{"formula": "Zr₂Ti₄In₃N₃", "sg": "C2/c", "xc": "DFT (r2SCAN)", "Zr 4d electron count per atom (filled states)": 2.8, "centroid of the occupied Zr 4d PDOS (EF = 0) [eV]": -2.91, "Ti 3d electron count per atom (filled states)": 2.7, "centroid of the occupied Ti 3d PDOS (EF = 0) [eV]": -2.47, "In 5s electron count per atom (filled states)": 1.1, "centroid of the occupied In 5s PDOS (EF = 0) [eV]": -6.04}
{"formula": "NbPtTe₅", "sg": "Cmcm", "xc": "r2SCAN+rVV10", "Te 5p electron count per atom (filled states)": 4.1, "centroid of the occupied Te 5p PDOS (EF = 0) [eV]": -3.14}
{"formula": "NiPdCl₆", "sg": "P-31c", "xc": "r2SCAN+U+rVV10", "Ni 3d electron count per atom (filled states)": 8.3, "band center ε_3d − E_VBM of occupied Ni states [eV]": -2.89, "Pd 4d electron count per atom (filled states)": 8.3, "band center ε_4d − E_VBM of occupied Pd states [eV]": -3.68, "Cl 3p electron count per atom (filled states)": 5.3, "band center ε_3p − E_VBM of occupied Cl states [eV]": -2.01}
{"formula": "Ba₄BiP₂", "sg": "I-42d", "xc": "r2SCAN+rVV10", "Ba 5p electron count per atom (filled states)": 6.0, "centroid of the occupied Ba 5p PDOS (EF = 0) [eV]": -13.01, "Bi 6s electron count per atom (filled states)": 1.8, "centroid of the occupied Bi 6s PDOS (EF = 0) [eV]": -9.40, "Bi 6p electron count per atom (filled states)": 4.7, "centroid of the occupied Bi 6p PDOS (EF = 0) [eV]": -0.80}
{"formula": "La6As2P3Te", "sg": "C2/m", "xc": "r2SCAN+rVV10", "La 5d electron count per atom (filled states)": 1.9, "La 4f electron count per atom (filled states)": 0.2, "centroid of the occupied La 4f PDOS (EF = 0) [eV]": -1.98, "As 4s electron count per atom (filled states)": 1.5, "centroid of the occupied As 4s PDOS (EF = 0) [eV]": -10.11, "As 4p electron count per atom (filled states)": 3.8}
{"formula": "orthorhombic CsCaI₃", "xc": "r2SCAN+rVV10", "Cs 5p electron count per atom (filled states)": 6.0, "band center ε_5p − E_VBM of occupied Cs states [eV]": -7.00, "I 5p electron count per atom (filled states)": 5.7, "band center ε_5p − E_VBM of occupied I states [eV]": -0.97}
{"formula": "Ca₂Ni₂GeSi", "sg": "P4mm", "xc": "DFT (r2SCAN)", "Ni 3d electron count per atom (filled states)": 8.9, "centroid of the occupied Ni 3d PDOS (EF = 0) [eV]": -2.12, "Ge 4s electron count per atom (filled states)": 1.6, "centroid of the occupied Ge 4s PDOS (EF = 0) [eV]": -8.97, "Ge 4p electron count per atom (filled states)": 3.7, "centroid of the occupied Ge 4p PDOS (EF = 0) [eV]": -2.87}
{"formula": "La7VO7Se5", "sg": "Cmcm", "xc": "DFT (r2SCAN)", "O 2p electron count per atom (filled states)": 4.7, "band center ε_2p − E_VBM of occupied O states [eV]": -3.59, "Se 4p electron count per atom (filled states)": 4.7, "band center ε_4p − E_VBM of occupied Se states [eV]": -2.09}
{"formula": "BaRuIn₂Ga", "sg": "P4/mmm", "xc": "DFT (r2SCAN)", "Ba 5p electron count per atom (filled states)": 5.9, "centroid of the occupied Ba 5p PDOS (EF = 0) [eV]": -14.29, "Ru 4d electron count per atom (filled states)": 7.5, "centroid of the occupied Ru 4d PDOS (EF = 0) [eV]": -2.57, "In 5s electron count per atom (filled states)": 1.3, "centroid of the occupied In 5s PDOS (EF = 0) [eV]": -5.69}
{"formula": "ThV₄O₁₂", "sg": "I4₁/acd", "xc": "DFT (r2SCAN)", "Th 6d electron count per atom (filled states)": 1.2, "band center ε_6d − E_VBM of occupied Th states [eV]": -2.97, "Th 5f electron count per atom (filled states)": 0.5, "band center ε_5f − E_VBM of occupied Th states [eV]": -1.85, "V 3d electron count per atom (filled states)": 2.9, "band center ε_3d − E_VBM of occupied V states [eV]": -3.02}
{"formula": "SrCo3Ge2", "sg": "P63/mmc", "xc": "DFT (r2SCAN)", "Co 3d electron count per atom (filled states)": 7.8, "centroid of the occupied Co 3d PDOS (EF = 0) [eV]": -2.69, "Ge 4s electron count per atom (filled states)": 1.6, "centroid of the occupied Ge 4s PDOS (EF = 0) [eV]": -9.04, "Ge 4p electron count per atom (filled states)": 3.4, "centroid of the occupied Ge 4p PDOS (EF = 0) [eV]": -3.25}
{"formula": "CaPtAl₄Ge₂", "sg": "R-3m", "xc": "DFT (r2SCAN)", "Ge 4p electron count per atom (filled states)": 3.5, "centroid of the occupied Ge 4p PDOS (EF = 0) [eV]": -2.39}
{"formula": "Cs₃LiU₂Te₆", "sg": "C2/m", "xc": "r2SCAN+rVV10", "Cs 5p electron count per atom (filled states)": 6.0, "centroid of the occupied Cs 5p PDOS (EF = 0) [eV]": -9.26, "U 6d electron count per atom (filled states)": 2.4, "U 5f electron count per atom (filled states)": 2.9, "centroid of the occupied U 5f PDOS (EF = 0) [eV]": -0.83, "Te 5s electron count per atom (filled states)": 1.7}
{"formula": "Ru₂Rh₂Pt", "sg": "P-3m1", "xc": "DFT (r2SCAN)", "Ru 4d electron count per atom (filled states)": 7.1, "centroid of the occupied Ru 4d PDOS (EF = 0) [eV]": -3.53, "Rh 4d electron count per atom (filled states)": 8.1, "centroid of the occupied Rh 4d PDOS (EF = 0) [eV]": -3.13, "Pt 5d electron count per atom (filled states)": 8.9, "centroid of the occupied Pt 5d PDOS (EF = 0) [eV]": -3.70}
{"formula": "YP₅O₁₄", "sg": "C2/c", "xc": "DFT (r2SCAN)", "Y 4d electron count per atom (filled states)": 1.1, "band center ε_4d − E_VBM of occupied Y states [eV]": -3.66, "P 3p electron count per atom (filled states)": 1.1, "band center ε_3p − E_VBM of occupied P states [eV]": -5.91, "O 2p electron count per atom (filled states)": 4.9, "band center ε_2p − E_VBM of occupied O states [eV]": -3.04}
{"formula": "Nb2MoSb", "sg": "Ama2", "xc": "DFT (r2SCAN)", "Nb 4d electron count per atom (filled states)": 4.4, "centroid of the occupied Nb 4d PDOS (EF = 0) [eV]": -2.47, "Mo 4d electron count per atom (filled states)": 5.4, "centroid of the occupied Mo 4d PDOS (EF = 0) [eV]": -2.43, "Sb 5s electron count per atom (filled states)": 1.3, "centroid of the occupied Sb 5s PDOS (EF = 0) [eV]": -11.12}
{"formula": "MnVWO6", "sg": "P-1", "xc": "r2SCAN+U", "O 2p electron count per atom (filled states)": 4.9, "band center ε_2p − E_VBM of occupied O states [eV]": -4.08}
{"formula": "Sr2Ir3CuGa4", "sg": "P-4m2", "xc": "DFT (r2SCAN)", "Ir 5d electron count per atom (filled states)": 8.3, "centroid of the occupied Ir 5d PDOS (EF = 0) [eV]": -2.48, "Cu 3d electron count per atom (filled states)": 9.7, "centroid of the occupied Cu 3d PDOS (EF = 0) [eV]": -3.35, "Ga 4s electron count per atom (filled states)": 1.3, "centroid of the occupied Ga 4s PDOS (EF = 0) [eV]": -6.87}
{"formula": "WCr₂Ga", "sg": "P4/mmm", "xc": "DFT (r2SCAN)", "W 5d electron count per atom (filled states)": 4.9, "centroid of the occupied W 5d PDOS (EF = 0) [eV]": -3.13, "Cr 3d electron count per atom (filled states)": 5.2, "centroid of the occupied Cr 3d PDOS (EF = 0) [eV]": -2.32, "Ga 4s electron count per atom (filled states)": 1.1, "centroid of the occupied Ga 4s PDOS (EF = 0) [eV]": -7.61}
{"formula": "Y₁₂Al₇Ge", "sg": "I4/mcm", "xc": "DFT (r2SCAN)", "Y 4d electron count per atom (filled states)": 2.0, "centroid of the occupied Y 4d PDOS (EF = 0) [eV]": -1.47, "Al 3p electron count per atom (filled states)": 2.5, "centroid of the occupied Al 3p PDOS (EF = 0) [eV]": -1.44, "Ge 4s electron count per atom (filled states)": 1.4, "centroid of the occupied Ge 4s PDOS (EF = 0) [eV]": -8.48}
{"formula": "NdMn₆Sn₆", "sg": "Immm", "xc": "DFT (r2SCAN)", "Sn 5p electron count per atom (filled states)": 3.0, "centroid of the occupied Sn 5p PDOS (EF = 0) [eV]": -3.19}
{"formula": "LiTlAgCl5", "sg": "C2/c", "xc": "r2SCAN+rVV10", "Tl 6s electron count per atom (filled states)": 1.0, "band center ε_6s − E_VBM of occupied Tl states [eV]": -6.63, "Tl 6p electron count per atom (filled states)": 1.3, "Ag 4d electron count per atom (filled states)": 9.9, "band center ε_4d − E_VBM of occupied Ag states [eV]": -1.58, "Cl 3p electron count per atom (filled states)": 5.5}
{"formula": "Y₃Co₂Ge₄", "sg": "C2/m", "xc": "DFT (r2SCAN)", "Y 4d electron count per atom (filled states)": 2.2, "centroid of the occupied Y 4d PDOS (EF = 0) [eV]": -2.60, "Co 3d electron count per atom (filled states)": 7.9, "centroid of the occupied Co 3d PDOS (EF = 0) [eV]": -2.10, "Ge 4s electron count per atom (filled states)": 1.4, "centroid of the occupied Ge 4s PDOS (EF = 0) [eV]": -8.99}
{"formula": "RhCu3", "sg": "Pm-3m", "xc": "DFT (r2SCAN)", "Rh 4d electron count per atom (filled states)": 8.6, "centroid of the occupied Rh 4d PDOS (EF = 0) [eV]": -2.20, "Cu 3d electron count per atom (filled states)": 9.7, "centroid of the occupied Cu 3d PDOS (EF = 0) [eV]": -2.63}
{"formula": "HoCo₂In", "sg": "Pmma", "xc": "DFT (r2SCAN)", "Ho 5d electron count per atom (filled states)": 2.3, "centroid of the occupied Ho 5d PDOS (EF = 0) [eV]": -2.53, "Co 3d electron count per atom (filled states)": 7.7, "centroid of the occupied Co 3d PDOS (EF = 0) [eV]": -2.75, "In 5s electron count per atom (filled states)": 1.2, "centroid of the occupied In 5s PDOS (EF = 0) [eV]": -6.25}
{"formula": "alpha-Rh₂O₃", "xc": "DFT (r2SCAN)", "Rh 4d electron count per atom (filled states)": 7.3, "band center ε_4d − E_VBM of occupied Rh states [eV]": -2.68, "O 2p electron count per atom (filled states)": 4.8, "band center ε_2p − E_VBM of occupied O states [eV]": -5.31}
{"formula": "Ag4GeSb3Te8", "sg": "R-3m", "xc": "r2SCAN+rVV10", "Ag 4d electron count per atom (filled states)": 9.9, "centroid of the occupied Ag 4d PDOS (EF = 0) [eV]": -4.47, "Ge 4s electron count per atom (filled states)": 1.9, "centroid of the occupied Ge 4s PDOS (EF = 0) [eV]": -7.48, "Ge 4p electron count per atom (filled states)": 2.2, "Sb 5s electron count per atom (filled states)": 1.9}
{"formula": "BaCaNiF₇", "sg": "P2₁/c", "xc": "r2SCAN+U", "Ba 5p electron count per atom (filled states)": 6.0, "band center ε_5p − E_VBM of occupied Ba states [eV]": -8.97, "Ni 3d electron count per atom (filled states)": 7.9, "band center ε_3d − E_VBM of occupied Ni states [eV]": -3.05, "F 2p electron count per atom (filled states)": 5.7, "band center ε_2p − E_VBM of occupied F states [eV]": -2.17}
{"formula": "Zr₂FeRh", "sg": "P4/mmm", "xc": "DFT (r2SCAN)", "Zr 4d electron count per atom (filled states)": 3.0, "centroid of the occupied Zr 4d PDOS (EF = 0) [eV]": -2.54, "Fe 3d electron count per atom (filled states)": 6.9, "centroid of the occupied Fe 3d PDOS (EF = 0) [eV]": -1.76, "Rh 4d electron count per atom (filled states)": 8.3, "centroid of the occupied Rh 4d PDOS (EF = 0) [eV]": -3.32}
{"formula": "Sc₆Ag₅In", "sg": "Cmmm", "xc": "DFT (r2SCAN)", "In 5p electron count per atom (filled states)": 3.1, "centroid of the occupied In 5p PDOS (EF = 0) [eV]": -2.22}
{"formula": "ZrIrPdAl", "sg": "F-43m", "xc": "DFT (r2SCAN)", "Zr 4d electron count per atom (filled states)": 2.9, "centroid of the occupied Zr 4d PDOS (EF = 0) [eV]": -3.46, "Ir 5d electron count per atom (filled states)": 8.0, "centroid of the occupied Ir 5d PDOS (EF = 0) [eV]": -3.25, "Pd 4d electron count per atom (filled states)": 9.2, "centroid of the occupied Pd 4d PDOS (EF = 0) [eV]": -3.98}
{"formula": "Ba₂CdB₆O₁₂", "sg": "R-3", "xc": "DFT (r2SCAN)", "Ba 5p electron count per atom (filled states)": 5.9, "band center ε_5p − E_VBM of occupied Ba states [eV]": -10.20, "Cd 4d electron count per atom (filled states)": 10, "band center ε_4d − E_VBM of occupied Cd states [eV]": -5.59, "B 2p electron count per atom (filled states)": 1.1, "band center ε_2p − E_VBM of occupied B states [eV]": -5.00}